{"compound": "Pb2 Si2 Y3", "space_group": "P-1, No. 2", "method": "PBEsol", "V/N [A^3/atom]": 23.9}
{"compound": "C4 Nb3 W1", "space_group": "R-3m, No. 166", "method": "PET-OMat-S (machine-learned potential)", "V/N [A^3/atom]": 11.2}
{"compound": "Ag2 Mg2 Sn2 Sr1", "space_group": "R-3m, No. 166", "method": "PBEsol", "V/N [A^3/atom]": 23.6}
{"compound": "Ca2 Ge1 Pt2 Si1", "space_group": "P2_1, No. 4", "method": "r2SCAN", "V/N [A^3/atom]": 21.8}